Calculated properties

Q: What does RPBE give for Ti at the Σ19 (116) symmetric tilt grain boundary about [1-10] in bcc Mo (Γ = 1/0.61 atoms/nm²) (remark: only its sign in r2SCAN was checked against measurements)?
A: The solute-induced change in the work of separation per solute atom in the Rice-Wang model, lowest-energy site on either fracture surface (negative = embrittling) is -0.07 eV.

Task: estimate the r2SCAN result for substitutional Ta on the Sn site (TaSn) in rutile tin dioxide (charge +1, atom: Sn with 6 O at 2.04 to 2.12 Å, 3.2 Å from the defect).
Answer: net Bader charge on Sn in the ground state 2.58 e and change in Sn Bader charge relative to the perfect crystal 0.00 e

Q: What does transition-state theory on r²SCAN+rVV10 give for the reaction H2(g) + F* → H* + HF(g) (exchange with a surface group; the two bonds swap partners) at a surface Ge atom on F-passivated Ge(111) (surface cell area 1.25 nm²) (remark: not checked against measurements)?
A: The log10 r (r in s⁻¹ per free site), from the gas phase at 1 Torr and 300 °C is -9.6, the log10 r (r in s⁻¹ per free site), from the gas phase at 1 Torr and 400 °C is -7.6 and the log10 r (r in s⁻¹ per free site), from the gas phase at 1 Torr and 500 °C is -6.1.

Q: What does LAK on r²SCAN geometries give for an O atom (bonded to 3 In and 1 Zn at 2.00 to 2.27 Å) in amorphous phase of In-Ga-Zn-O with 5:1:6 cation stoichiometry (pristine, quenched model 1) (remark: such values missed their lab check; a learned potential made the glass)?
A: The ¹⁷O quadrupole coupling constant (C_Q) is 1.70 MHz.

Q: What does r²SCAN+rVV10 give for a Cl atom (bonded to Al, and to Al of the surface; one of 3 alike) of intact adsorbed AlCl3 on bare (0001) surface of α-Al2O3 (coverage = 0.73/nm2)?
A: The internuclear distance of the chlorine-aluminum bond is 2.39 Å, the d(Cl–Al_surf) is 2.25 Å and the height z (z = 0 at the top heavy atom of the adsorbate-free surface) is 2.4 Å.

Task: estimate the LAK with a full core hole on r²SCAN geometries result for an O atom (neighbours Ga at 1.87 Å (which has 4 O), Ga at 1.88 Å (5 O), Ga at 1.89 Å (4 O); 2.4 Å from the defect) at an O vacancy (charge 0; the missing O was bonded to 4 Ga; nearest metals Ga at 1.5 Å, Ga at 1.8 Å, Ga at 2.3 Å, Ga at 2.3 Å and Ga at 3.4 Å) in amorphous Ga2O3 (broadening width 1 eV, energies corrected to reproduce the experimental peak in ZnO) (remark: not checked against measurements; a learned potential made the glass).
Answer: σ_peak (O K-edge absorption, 1st of 3 peaks) 1.33 Mb, O K-edge XAS peak cross-section (peak 2 of 3) 0.92 Mb and σ_peak (O K-edge XAS, peak 3 of 3) 0.54 Mb

Q: What does PBEsol + harmonic transition-state theory on rescaled r²SCAN geometries and vibrations give for F migration by the interstitial mechanism in NiSi [Pnma] (on the way F takes a site of Si and pushes that atom out, in the fastest direction, along [010], under 1 bar of F2, as if the solution stayed dilute and no compound formed) (remark: not checked against measurements)?
A: The log₁₀[Φ/(atoms m⁻¹ s⁻¹)] at 100 °C is -0.3, the log₁₀[Φ/(atoms m⁻¹ s⁻¹)] at 400 °C is 7.9 and the log₁₀[Φ/(atoms m⁻¹ s⁻¹)] at 800 °C is 11.8.

Task: estimate the scalar-relativistic MP2 result for the Sc–Pd pair (neutral atoms, isolated) (lowest electronic state found, relative to the separated-atom limit) (remark: not checked against measurements).
Answer: two-body interaction energy at 0.7 Å separation 540.2 eV, two-body interaction energy at 0.8 Å separation 309.7 eV, two-body interaction energy at 0.9 Å separation 183.6 eV, two-body interaction energy at 1 Å separation 111.6 eV, two-body interaction energy at 1.1 Å separation 68.34 eV and two-body interaction energy at 1.2 Å separation 41.35 eV

Task: estimate the r²SCAN+rVV10 result for the reaction GeH3CH3(g) → GeH2CH3* + H* (dissociative adsorption) at the two atoms of one dimer (bare Si and bare Si) on 2×1-reconstructed Si(001), otherwise Cl-terminated (surface cell area 2.36 nm²).
Answer: R(Ge-Si) in the transition-state geometry, new bond 3.06 Å, R(H-Si) in the transition-state geometry, new bond 1.55 Å, TS bond length of the Ge–H bond that is cleaved 1.93 Å and lower bound on the TS imaginary frequency 176 cm^-1

Q: What does PBEsol ΔSCF on r²SCAN+rVV10 geometries give for a surface In atom (bonded to 6 O; 3.7 Å below the adsorbate-free surface's top heavy atom) beside reacted InEt3 (split into C4H10In (on O) and C2H5 (on In)) on bare a-InGaZnO4 (coverage = 0.86/nm2) (remark: its lab check passed, but had no case like this; one small patch, and a learned potential made the glass; its calibration, in a metal, may not carry over; other products may be lower)?
A: The In 3d5/2 binding energy (referenced to the vacuum level of the adsorbate-free surface, calibrated to one measured line) is 450.22 eV.

Task: estimate the r²SCAN+rVV10 result for wurtzite Al0.67Sc0.33N with Y on 16.7% of the cation sites (stress-free, one quasi-random Al24Sc16Y8N48 cell).
Answer: average AIM (Bader) charge of Al 2.48 e, average AIM (Bader) charge of Sc 1.88 e, average AIM (Bader) charge of Y 1.96 e and average AIM (Bader) charge of N -2.20 e

Q: What does r²SCAN on HSE06 geometries give for substitutional Fe on the Zr site (FeZr) in monoclinic zirconium dioxide (charge +2, spin 3, about C1 symmetry, nucleus: Zr with 7 O at 2.04 to 2.28 Å, 3.13 Å from the atom with the most spin) (remark: hardly checked against measurements for such a metal; the isotropic part is numerically unsure by about 3 MHz; the isotropic part lacks core polarization; in a test radical the isotropic part was over 25% off the all-electron value)?
A: The isotropic ⁹¹Zr HFCC is -2.24 MHz.